DFT results

1. cluster of 4 Ag atoms on the clean (100) surface of distorted cubic TaN, lowest-energy structure found, unreacted with the surface: DFT (PBEsol) (remark: the same calculation in r2SCAN+rVV10 missed its lab check; a soft, vacancy-free slab, unlike the real crystal) energy gain per atom on clustering of isolated adatoms (positive if clustering is favorable) 0.43 eV, adatom detachment energy (one atom, final state an isolated adatom) 0.77 eV, formation energy per atom relative to the bulk metal 0.73 eV, binding energy per atom relative to free atoms (positive = bound) 2.36 eV, E_2 + E_2 − EN (adsorbed clusters, N the total number of atoms) 0.92 eV
2. gas-phase dissociation CH2FCF2⁻ (in loosely held pieces) → CF2 + CH2F⁻, parent molecule: 1,1,2-trifluoroethyl radical: ωB97M-V//ωB97X-D3(BJ) (remark: not checked against measurements) 0 K dissociation energy 4.32 eV
3. C + Pd system (two neutral atoms in free space), lowest-energy state found, zero impact parameter, as a function of c.m. collision energy: scalar-relativistic PBE0 (remark: not checked against measurements) closest-approach distance at 1 eV 1.329 Å, closest-approach distance at 3 eV 1.273 Å, closest-approach distance at 10 eV 1.155 Å, closest-approach distance at 30 eV 0.996 Å, closest-approach distance at 100 eV 0.797 Å, closest-approach distance at 300 eV 0.614 Å
4. InGaZnO₄ (space group P2/m, #10), Hf at the Ga position, Ga and Zn ordered in rows, charge +1, atom: Ga with 5 O at 1.87 to 2.41 Å, 3.2 Å from the defect: HSE06 ΔSCF on r²SCAN geometries (remark: such values missed their lab check, which had only other elements) ΔEB(Ga 2p) relative to the perfect crystal 0.55 eV
5. m-HfO₂, O-site vacancy, charge -1, spin 1/2, on the O site with 4 Hf at a mean 2.20 Å, about C1 symmetry, nucleus: Hf with 7 O at 2.04 to 2.26 Å, 5.75 Å from the atom with the most spin: DD-PBE0 on HSE06 geometries (remark: hardly checked against measurements for such a metal; the orbital term is left out, and may be large; the isotropic part lacks core polarization) isotropic component of the ¹⁷⁷Hf hyperfine tensor 20.0 MHz, ¹⁷⁷Hf dipolar HFC A_dip (A∥ = A_iso + 2A_dip) -0.51 MHz
6. LaNi₉Si₂ (space group I4₁/amd, #141), cell and coordinates from the r²SCAN meta-GGA: r²SCAN + Boltzmann transport with a constant mean free path (remark: not checked against measurements) orbital magnetoresistance with the field perpendicular to the current (three-axis average, field × mean free path = 100 T nm) 3.2 %, orbital magnetoresistance with the field perpendicular to the current (three-axis average, field × mean free path = 1000 T nm) 64 %, ordinary (orbital) longitudinal magnetoresistance averaged over three axes at a field–mean-free-path product of 100 T nm 1.2 %, ordinary (orbital) longitudinal magnetoresistance averaged over three axes at a field–mean-free-path product of 1000 T nm 17 %
7. amorphous HfO2 on amorphous Al2O3, O atom (bonded to 1 Al at 1.88 Å and 2 Hf at 2.05 to 2.16 Å; 2.8 Å from the defect's centre; 1.7 Å into the amorphous HfO2 from the interface) at an O vacancy (charge +2; 3.1 Å into the amorphous HfO2 from the interface) in a stack: HSE06 ΔSCF (remark: atoms' shifts narrowly missed their lab check; one small model of the interface) EB − ⟨EB⟩ for O 1s (average taken inside the amorphous HfO₂ without the defect) 1.35 eV
8. vacuum-separated Hf₀.₅Zr₀.₅O₂ (101) slab containing 8 cation planes and constructed from the non-centrosymmetric orthorhombic structure (space group Pca2_1), polar axis c, Hf and Zr in alternate planes, with 1 × (O replaced by N on the positive face and O replaced by F on the negative face) per 37 Å² cell: HSE06 on r²SCAN+rVV10 geometries (remark: not checked against measurements) surface energy γ (mean of both faces, relative to the crystal and free HF and NH3 and H2O at 0 K) 1.72 J m-2, energy relative to the bulk monoclinic (P21/c) phase and free HF and NH3 and H2O at 0 K 559.4 meV per cation, relative energy of the parent bulk polymorph, referenced to bulk monoclinic P21/c 66.5 meV per cation, energy change from the bare film (per pair of charges put on the faces, taking up HF and NH3 and giving off H2O, negative if favorable) -0.364 eV, vacuum level difference between the polar faces (positive minus negative) -0.60 eV, Δ(E_vac − E_VBM) relative to the bare film (bulk VBM, mean of the two faces) 0.47 eV
9. polar Pca2₁ phase of Hf₀.₂₅Zr₀.₇₅O₂ with 3.12 cat.% Ce, σ = 0, one Zr₂₄Hf₇CeO₆₄ SQS supercell, coherent polarization reversal with polar/spacer layer exchange: r²SCAN+rVV10 (remark: another path to the same state is lower) cell volume per cation at the saddle point 36.37 Å3, theoretical bandgap energy (at the transition state) 2.56 eV
10. [Y(HO₂)(OH)(H₂O)₅]+ in aqueous media, distorted dodecahedral, singlet, ligand bound by 1 O and 1 OH, protonated at coordinated O; ligand, in any protonation state: peroxide: ωB97M-V/SMD//B3LYP-D4 with no outer waters IAO charge on Y 1.37 e, net charge on the HO₂ ligand from IAO population analysis -0.59 e, average intrinsic atomic orbital (IAO) charge per coordinated water molecule 0.16 e, IAO charge on the hydroxide ligand -0.59 e, q_IAO(most positive H) 0.432 e
11. alpha-Al₂O₃, pair made of an O-site vacancy and an interstitial H atom, charge +1, C2 symmetry, local vibrational mode: the highest of 3: DFT (r2SCAN) (remark: the H fills the vacancy) harmonic vibrational wavenumber 1262 1/cm, harmonic wavenumber with deuterium substituted for the hydrogen atom of the defect 927 1/cm
12. pristine Cu(111), RuO4 adsorbed on a full inhibitor layer of butanoic acid (bound by nPrCOOH → C4H7O2* + ½ H2; 6.1 per nm²), 1.48 nm² supercell, gas pressure 10 Pa: transition-state theory on optB88-vdW//r²SCAN+rVV10 (remark: not checked against measurements; it binds more strongly between the inhibitors; the adsorbed precursor is ionized, so this holds only at about one per cell; with estimated vibrations) lg θeq for molecular adsorption at 250 °C, with no reactions considered -5.4